Simulation summary

Compound	Functional	Remark	Result
a single Pb adatom on W(110)	transition-state theory on PBEsol with r2SCAN+rVV10's prefactor	the same calculation in r2SCAN+rVV10 missed its lab check on barriers	site-to-site jump frequency per path along the easiest direction at 25 °C 3.8e+06 s⁻¹; site-to-site jump frequency per path along the easiest direction at 100 °C 5e+07 s⁻¹; site-to-site jump frequency per path along the easiest direction at 250 °C 9.1e+08 s⁻¹; site-to-site jump frequency per path along the easiest direction at 400 °C 4.6e+09 s⁻¹
a single Rh adatom on Mo(100)	transition-state theory on r2SCAN+rVV10 with PBEsol's prefactor	this method missed its lab check on barriers; the slab's magnetism may be an artefact	site-to-site jump frequency per path along the easiest direction at 25 °C 0.00014 s⁻¹; site-to-site jump frequency per path along the easiest direction at 100 °C 0.26 s⁻¹; site-to-site jump frequency per path along the easiest direction at 250 °C 1300 s⁻¹; site-to-site jump frequency per path along the easiest direction at 400 °C 150000 s⁻¹
single Fe adatom on monolayer WS2	transition-state theory on rev-vdW-DF2 with r2SCAN+rVV10's prefactor	the same calculation in r2SCAN+rVV10 missed its lab check on barriers	site-to-site jump frequency per path along the easiest direction at 25 °C 0.0090 s⁻¹; site-to-site jump frequency per path along the easiest direction at 100 °C 8.8 s⁻¹; site-to-site jump frequency per path along the easiest direction at 250 °C 23000 s⁻¹; site-to-site jump frequency per path along the easiest direction at 400 °C 1.8e+06 s⁻¹
Ti_1 on Ag(100)	transition-state theory on PBEsol with r2SCAN+rVV10's prefactor	the same calculation in r2SCAN+rVV10 missed its lab check on barriers	site-to-site jump frequency per path along the easiest direction at 25 °C 11 s⁻¹; site-to-site jump frequency per path along the easiest direction at 100 °C 2400 s⁻¹; site-to-site jump frequency per path along the easiest direction at 250 °C 1.1e+06 s⁻¹; site-to-site jump frequency per path along the easiest direction at 400 °C 3.4e+07 s⁻¹
one indium atom adsorbed on a 1T-phase SnS2 monolayer	transition-state theory on r2SCAN+rVV10	this method missed its lab check on barriers; may depend on the cell and k-mesh; only a scale, as the barrier is under 3 kT	site-to-site jump frequency per path along the easiest direction at 250 °C 7.2e+10 s⁻¹; site-to-site jump frequency per path along the easiest direction at 400 °C 1.4e+11 s⁻¹
single Al adatom on monolayer WSe2	transition-state theory on r2SCAN+rVV10	this method missed its lab check on barriers; the program warned about an electronic state; only a scale, as the barrier is under 3 kT	site-to-site jump frequency per path along the easiest direction at 400 °C 2.1e+11 s⁻¹
one ruthenium atom adsorbed on a 1T-phase HfSe2 monolayer	transition-state theory on r2SCAN+rVV10	this method missed its lab check on barriers; the search for paths was incomplete; assumes that the spin changes freely along the path; the prefactor is assumed, and may be tenfold off	site-to-site jump frequency per path along the easiest direction at 25 °C 0.00059 s⁻¹; site-to-site jump frequency per path along the easiest direction at 100 °C 1.2 s⁻¹; site-to-site jump frequency per path along the easiest direction at 250 °C 8000 s⁻¹; site-to-site jump frequency per path along the easiest direction at 400 °C 1.1e+06 s⁻¹
individual Al adatom on Rh(111) at +1.5% (tensile) in-plane biaxial strain	transition-state theory on PBEsol	not checked against measurements	site-to-site jump frequency per path along the easiest direction at 25 °C 6.1e+08 s⁻¹; site-to-site jump frequency per path along the easiest direction at 100 °C 3.6e+09 s⁻¹; site-to-site jump frequency per path along the easiest direction at 250 °C 2.8e+10 s⁻¹; site-to-site jump frequency per path along the easiest direction at 400 °C 8.5e+10 s⁻¹
H_1 on Al(100)	transition-state theory on RPBE with r2SCAN+rVV10's prefactor	the same calculation in r2SCAN+rVV10 missed its lab check on barriers	site-to-site jump frequency per path along the easiest direction at 25 °C 1.5e+10 s⁻¹; site-to-site jump frequency per path along the easiest direction at 100 °C 7.2e+10 s⁻¹; site-to-site jump frequency per path along the easiest direction at 250 °C 4.4e+11 s⁻¹; site-to-site jump frequency per path along the easiest direction at 400 °C 1.2e+12 s⁻¹
one niobium atom adsorbed on a 1T-phase ZrS2 monolayer	transition-state theory on r2SCAN+rVV10	this method missed its lab check on barriers; may depend on the cell and k-mesh	site-to-site jump frequency per path along the easiest direction at 25 °C 1.1e-10 s⁻¹; site-to-site jump frequency per path along the easiest direction at 100 °C 4.1e-06 s⁻¹; site-to-site jump frequency per path along the easiest direction at 250 °C 0.67 s⁻¹; site-to-site jump frequency per path along the easiest direction at 400 °C 520 s⁻¹
single Co atom adsorbed on Ti(0001) at a biaxial strain of −3%	transition-state theory on PBEsol	not checked against measurements; probably depends on the cell's size; the program warned about an electronic state; functionals disagree on its spin; the clean slab's structure differs between functionals	site-to-site jump frequency per path along the easiest direction at 25 °C 6e+07 s⁻¹; site-to-site jump frequency per path along the easiest direction at 100 °C 5.1e+08 s⁻¹; site-to-site jump frequency per path along the easiest direction at 250 °C 5.9e+09 s⁻¹; site-to-site jump frequency per path along the easiest direction at 400 °C 2.3e+10 s⁻¹
single Ti atom adsorbed on Ir(111) at a biaxial strain of −3%	transition-state theory on r2SCAN+rVV10	not checked against measurements	site-to-site jump frequency per path along the easiest direction at 25 °C 4.3e+06 s⁻¹; site-to-site jump frequency per path along the easiest direction at 100 °C 6.6e+07 s⁻¹; site-to-site jump frequency per path along the easiest direction at 250 °C 1.5e+09 s⁻¹; site-to-site jump frequency per path along the easiest direction at 400 °C 8.4e+09 s⁻¹